{"compound": "Sc2ZrRu3Si3", "space_group": "Amm2", "method": "LAK", "density of states within about 0.2 eV of the Fermi level [states/eV per atom]": 0.308}
{"compound": "NbTa4", "space_group": "I4/mmm", "method": "DFT-HSE06", "density of states within about 0.2 eV of the Fermi level [states/eV per atom]": 1.140}